Simulation summary

monoclinic BaN₂ (barium diazenide) (C2/c, #15)
functional: r2SCAN
density of states N(E) averaged over approximately EF ± 0.2 eV: 0.485 states/eV per atom

InGaNAs (P3m1)
functional: LDA
remark: doubtful: it includes the strain energy of another functional's geometry
heat of formation: -0.14 eV atom⁻¹

YTeCl (P63mc)
functional: PBEsol
calculated bandgap energy: 1.33 eV

cotunnite hafnium(IV) oxide(001), slab thickness = 6.5 Å
functional: SevenNet-0 (machine-learned potential)
γ_surf: 0.76 J/m^2

hexagonal diamond Sn (P63/mmc)
functional: PBEsol
remark: doubtful
density of states N(E) averaged over approximately EF ± 0.2 eV: 0.053 states/eV per atom

orthorhombic GaMgO₄Sc (Imma, #74), neutral Va_Ga defect, 28 atoms/cell
functional: HSEsol
calculated width of the largest electronic gap close to EF: 2.709 eV
calculated HOMO-LUMO gap: 0.000 eV
total spin moment per cell: 3 μB
largest single-site spin moment (m_max): 0.440 μB

orthorhombic AlCuRu₂ (Pmn2₁, #31)
functional: PET-OMat-S (machine-learned potential)
Voigt–Reuss–Hill shear modulus: 57.44 GPa
Young's modulus (Voigt–Reuss–Hill average): 157.7 GPa

trigonal C₂SiTa (P3m1, #156), neutral Va_Si defect, 36-site supercell, all Δμ = 0 relative to the elemental phases
functional: r2SCAN
energy of formation: 3.02 eV